Formula	Space group	Case	Theory	Remark	Result
Cu3ZnAl2	Imma	(001)-plane biaxial strain: -3.6%, cell clamped out of plane	r²SCAN	doubtful	energy relative to the unstrained cell 39.51 meV/atom
tungsten diarsenide	C2/m	(001) in-plane biaxial strain of +2.4%	PET-OMAD-S (machine-learned potential)	-	energy relative to the unstrained cell 12.93 meV/atom; mean in-plane stress, positive in tension 4.943 GPa
MgTi2O4	Fd-3m	+2.4% uniaxial strain along [111], other dimensions held	PET-OMAD-S (machine-learned potential)	-	energy relative to the unstrained cell 4.094 meV/atom; uniaxial stress, positive in tension 5.422 GPa
ZnSnCl6	R-3	(0001) in-plane biaxial strain of +3%	r²SCAN	-	energy relative to the unstrained cell 4.847 meV/atom; mean in-plane stress, positive in tension 1.218 GPa
Rb2AgTlF6	C2/m	uniaxial [100] strain of +2%, laterally clamped	r²SCAN	-	energy relative to the unstrained cell 0.847 meV/atom; uniaxial stress, positive in tension 1.209 GPa
SrMgAg2In2	P-3m1	(0001)-plane biaxial strain: +1%, cell clamped out of plane	HSE	doubtful	energy relative to the unstrained cell 2.232 meV/atom
manganese tetraboride	Pnnm	uniaxial strain ∥ [001]: -0.75%	MACE-MPA-0 (machine-learned potential)	-	energy relative to the unstrained cell 0.378 meV/atom; uniaxial stress, positive in tension -2.228 GPa
cooperite (platinum monosulfide)	-	(001) in-plane biaxial strain of +0.75%	WC	-	energy relative to the unstrained cell 0.924 meV/atom; mean in-plane stress, positive in tension 1.150 GPa
aluminum tetraoxycarbide	Cmc21	(001) in-plane biaxial strain of +1%	PET-OMat-S (machine-learned potential)	-	energy relative to the unstrained cell 1.816 meV/atom; mean in-plane stress, positive in tension 2.280 GPa
ordered CdS0.8Se0.2	I4/m	uniaxial strain ∥ [001]: +1%	GGA-PBEsol	-	energy relative to the unstrained cell 0.595 meV/atom; uniaxial stress, positive in tension 1.082 GPa
In8AlGaP6Sb4	C2	sheared by +4.5% between the [100] and [010] axes	r²SCAN	-	energy relative to the unstrained cell 6.763 meV/atom; shear stress 1.716 GPa
In5GaAs2Sb4	Cm	(010) in-plane biaxial strain of +0.5%	PET-OMat-S (machine-learned potential)	-	energy relative to the unstrained cell 0.426 meV/atom; mean in-plane stress, positive in tension 0.409 GPa
Y2AgCd	P4/mmm	(001) in-plane biaxial strain of +1.2%	r²SCAN	doubtful	energy relative to the unstrained cell 2.184 meV/atom
PtPd2Al	Fmmm	uniaxial [100] strain of +2%, laterally clamped	EAM (force field)	doubtful	energy relative to the unstrained cell 4.263 meV/atom; uniaxial stress, positive in tension 4.461 GPa
coesite (silicon dioxide)	-	uniaxial [001] strain of -2.4%, laterally clamped	non-SCC DFTB (tight binding)	-	energy relative to the unstrained cell 2.951 meV/atom; uniaxial stress, positive in tension -3.425 GPa
wurtzite-derived beryllium silicon nitride	-	(001) in-plane biaxial strain of +1.5%	PET-OMAD-S (machine-learned potential)	-	energy relative to the unstrained cell 6.476 meV/atom; mean in-plane stress, positive in tension 8.045 GPa